Calculated properties

| compound | symmetry | case | functional | density of states within about 0.2 eV of the Fermi energy [states/eV per atom] | mean Fermi velocity ⟨vF⟩ [10⁵ m/s] |
|---|---|---|---|---|---|
| B2 VRu | Pm-3m | at 12 GPa | HSE06 hybrid DFT | 1.127 | 4.156 |